## ordered Cd₀.₂₅Hg₀.₂₅Zn₀.₅Se (P3m1, no. 156), (11-20)-plane biaxial strain: -1%
DFT (PBE) results
E_strain: 1.484 meV atom⁻¹
mean in-plane normal stress in the tension-positive convention: -0.801 GPa

## AlAsGaN (Pmm2, no. 25), -3% strain along [001], no Poisson relaxation
PBE+D3(BJ) results
theoretical band gap Eg: 0.0 eV